According to r2SCAN+rVV10, Ba3 Sb4 Sn2 in #15 has a m_e*[010] of 0.34 m_e, an effective electron mass at 14° to the c direction of 0.44 m_e and a CB effective mass m_e* at 14° from the a* direction of 1.3 m_e.
According to r2SCAN, BaSr2RhO5 in Immm has an electron effective mass along a of 1.6 m_e, a m_e*[010] of 6.7 m_e and an electron effective mass along c of 37 m_e.
According to r2SCAN+U, F6 Ga2 Mn1 in #15 has an electron mass 4° off the ab-plane normal of 0.75 m_e, a m_e*[010] of 0.92 m_e and an electron effective mass along a direction 4° from [100] of 0.99 m_e.
At the r2SCAN level, Bi1 Na4 S8 Sc3 in #166 shows an electron eff. mass (ab plane) of 0.86 m_e and an electron effective mass along c of 1.7 m_e.
According to r2SCAN, Ag1 K2 O2 Rb1 in #58 has a m_e*[010] of 0.68 m_e, an electron effective mass along a of 1.0 m_e and an electron effective mass along c of 1.1 m_e.
At the r2SCAN+rVV10 level, C14H11CsO4 in #15 shows a CB effective mass m_e* at 19° from the a* direction of 4.5 m_e, a m_e*[010] of 7.3 m_e and an effective electron mass at 19° to the c direction of 8.0 m_e.
At the r2SCAN level, O6 Pb4 Ti1 in #9 shows an electron mass 19° off the ab-plane normal of 0.70 m_e, an electron effective mass along a direction 19° from [100] of 1.2 m_e and a m_e*[010] of 2.3 m_e.
At the r2SCAN level, O8 Sr1 Th1 V2 in #119 shows an electron eff. mass (ab plane) of 1.4 m_e and an electron effective mass along c of 1.3 m_e.
According to r2SCAN+rVV10, C3H3F3N4 in #14 has an effective electron mass at 3° to the c direction of 2.2 m_e, a m_e*[010] of 8.6 m_e and a CB effective mass m_e* at 3° from the a* direction of 28 m_e.
According to r2SCAN, Ac5 Bi2 Cl1 O10 in #12 has an electron mass 15° off the ab-plane normal of 1.2 m_e, a m_e*[010] of 1.3 m_e and an electron effective mass along a direction 15° from [100] of 5.2 m_e.
According to r2SCAN+rVV10, Tl4CeS4 in C2/m has a m_e*[010] of 15 m_e.
According to r2SCAN+rVV10, C7H5Br2O2Re in #11 has a m_e*[010] of 1.2 m_e, an electron effective mass along a direction 5° from [100] of 1.9 m_e and an electron mass 5° off the ab-plane normal of 2.5 m_e.
According to r2SCAN, Ca1 H8 Li1 Mn1 in #82 has an electron eff. mass (ab plane) of 1.8 m_e and an electron effective mass along c of 1.2 m_e.
At the r2SCAN+rVV10 level, Ag1 Cl6 Na1 Pb2 in #146 shows an electron eff. mass (ab plane) of 1.6 m_e and an electron effective mass along c of 2.6 m_e.
At the r2SCAN level, indium(III) hydroxide in #148 shows an electron eff. mass (ab plane) of 0.37 m_e and an electron effective mass along c of 0.36 m_e.
At the r2SCAN+rVV10 level, Cs2 Pa1 Sc2 Se6 in #12 shows an electron effective mass along a direction 6° from [100] of 0.99 m_e, a m_e*[010] of 1.4 m_e and an electron mass 6° off the ab-plane normal of 1.7 m_e.